Computed values

- diffusion of the pair of substitutional Mg and a vacancy on Ni sites along the (011) twin boundary in MnP-type NiSi: DFT (PBEsol) (remark: not checked against measurements) segregation energy relative to the same defect in bulk NiSi (negative = favourable) -0.92 eV